crystal & symmetry & case & functional & result \\
\hline
Bi$_{2}$SnGeO$_{7}$ & No. 74 & - & HSEsol & theoretical electronic band gap 3.61 eV \\
Pb3Cd2SeTe4 & R-3m & (11-20) surface, 6.6 Å film & PBEsol & EA 4.39 eV \\